DFT results

crystal & case & method & result \\
\hline
gaseous Pd(PF3)3 & - & PBE0-D3(BJ) & Pd-L bond length (L bound through P) 2.248 angstrom; IAO atomic charge at the Pd centre -0.03 e; QTAIM charge on the central Pd -0.14 e \\
gaseous Pd(PF3)3⁻ & doublet, anion of: tris(trifluorophosphine)palladium & ωB97X-D3(BJ) & Pd–P interatomic distance (central atom to ligand) 2.185 angstrom; smallest angle subtended at palladium by two bonded phosphorus atoms 119 °; largest ∠P–Pd–P 121 ° \\